Calculated properties

- InGaZnO4 (amorphous, low density, 5.53 g/cm³), O atom (bonded to 1 Ga and 2 Zn; 2.98 Å from the defect) at interstitial H (charge -1; as H on metal; nearest metals Zn at 1.7 Å, Zn at 1.7 Å, Ga at 3.3 Å, Zn at 3.5 Å and In at 3.7 Å): HSE06 on r²SCAN geometries (remark: such values missed their lab check; a learned potential made the glass; usually not the lowest form at this charge) C_Q(¹⁷O) 4.85 MHz